Relaxed structures from a DFT study of these cases:
- bis(ethylcyclopentadienyl)ruthenium adsorbed on a full inhibitor layer of aniline (bound by aniline → aniline*; 0.9 per nm²) on amorphous Al2O3 with 7.2 F per nm²
- the reaction [C6H6N]H* + Ru(EtCp)2 → [C6H6N]Ru(EtCp)* + EtCpH (Ru(EtCp)2 = bis(ethylcyclopentadienyl)ruthenium) at a full inhibitor layer of aniline (bound by aniline → aniline*; 0.9 per nm²) on amorphous Al2O3 with 7.2 F per nm²

They can include metastable forms and reference structures, such as a clean host or a free molecule. Learned potentials proposed many of the starting structures, and made any amorphous part.

A slab (Al36C13F8H21NO53Ru), relaxed in r2SCAN+rVV10 with the first 52 atoms held:
133
Lattice="10.3634 0 0 -0.0736 10.699 0 0 0 32.5" pbc="T T F"
H 0.559 4.656 6
H 9.607 0.713 6.199
H 5.632 10.403 6.731
O 0.467 5.129 6.829
O 9.748 10.666 6.761
H 9.216 6.821 7.071
O 5.081 10.394 7.52
H 5.85 3.325 7.611
H 1.074 0.032 7.696
O 8.667 6.339 7.703
O 9.895 2.857 7.856
O 7.309 9.059 7.923
O 7.394 1.112 8.008
O 5.21 2.731 8.013
O 2.407 3.369 8.13
Al 9.449 4.684 8.081
Al 1.776 5.05 8.104
O 2.843 6.349 8.106
Al 8.641 10.293 8.097
O 1.708 0.529 8.281
Al 1.059 2.227 8.485
Al 5.694 1.061 8.626
O 7.882 4.029 8.639
O 9.609 8.793 8.656
Al 8.473 2.212 8.85
Al 5.698 9.097 8.78
Al 8.071 7.672 8.858
O 3.776 9.044 9.201
Al 3.864 3.176 9.336
O 0.419 4.942 9.326
O 9.387 0.712 9.424
Al 3.141 7.388 9.432
O 4.031 1.361 9.509
O 6.329 7.542 9.528
Al 2.936 10.63 9.5
O 5.972 10.427 9.972
Al 6.879 4.149 10.114
O 0.801 2.328 10.245
O 5.134 4.168 10.174
Al 10.305 8.272 10.16
O 1.593 7.613 10.329
O 9.011 7.104 10.36
O 7.605 2.534 10.503
O 2.728 4.054 10.619
Al 0.226 0.58 10.739
O 4.096 6.629 10.674
Al 0.954 4.024 10.781
O 1.936 10.629 10.955
O 7.274 5.504 11.122
Al 5.875 6.843 11.183
O 9.971 9.604 11.252
Al 4.009 4.947 11.604
Al 8.876 5.94 11.694
Al 5.905 10.09 11.685
O 10.065 4.607 11.874
Al 8.136 1.846 12.04
Al 1.998 7.249 12.043
O 9.808 1.256 12.236
O 6.349 8.364 12.211
O 7.025 0.56 12.479
O 2.482 5.635 12.526
O 5.216 5.711 12.648
O 0.327 7.464 12.661
Al 2.605 10.435 12.69
O 4.47 10.547 12.664
Al 10.087 9.154 12.907
O 2.78 8.539 12.985
O 8.045 3.241 13.105
O 2.314 1.434 13.337
O 5.241 2.465 13.333
O 8.64 5.947 13.49
O 0.903 10.201 13.601
Al 9.533 4.308 13.7
Al 0.458 1.225 13.76
Al 5.739 0.688 13.939
F 0.414 3.02 13.869
Al 7.062 8.416 13.942
O 8.85 8.549 13.97
Al 3.629 2.328 14.071
Al 6.662 3.154 14.218
Al 2.265 5.226 14.264
Al 9.964 6.955 14.324
Al 5.148 5.92 14.391
O 0.559 5.443 14.482
O 3.242 3.889 14.569
O 6.62 9.954 14.646
Al 2.773 8.134 14.723
O 3.477 6.516 14.858
O 6.494 7.023 14.859
O 6.149 4.604 15.028
F 4.277 1.016 15.074
O 9.514 1.19 15.079
O 6.847 1.66 15.112
F 1.069 7.882 15.156
O 8.746 4.102 15.363
Al 7.937 0.335 15.493
Al 7.613 5.578 15.549
F 3.429 9.287 15.681
F 9.015 6.794 15.869
Al 9.48 2.689 16.171
F 0.721 2.917 16.578
F 8.175 10.192 16.888
H 7.408 8.096 17.159
N 7.414 5.435 17.443
H 0.125 9.522 17.399
F 8.479 2.307 17.452
H 7.296 4.47 17.743
H 1.542 7.068 17.653
H 1.825 9.441 17.91
H 0.901 4.5 18.143
C 7.162 7.722 18.146
Ru 9.144 6.498 18.232
C 0.821 9.751 18.209
H 0.91 0.136 18.333
C 6.908 6.34 18.376
C 0.907 6.724 18.457
C 0.544 5.36 18.688
H 6.999 9.702 18.942
C 6.812 8.654 19.143
C 0.245 7.584 19.386
C 0.379 9.069 19.499
C 6.281 5.936 19.58
H 6.077 4.883 19.739
C 9.969 5.363 19.777
H 9.784 9.48 19.828
H 9.488 4.494 20.2
C 9.782 6.728 20.199
C 6.225 8.242 20.316
H 1.1 9.292 20.297
C 5.941 6.877 20.519
H 9.114 7.063 20.98
H 5.954 8.966 21.074
H 5.453 6.562 21.434
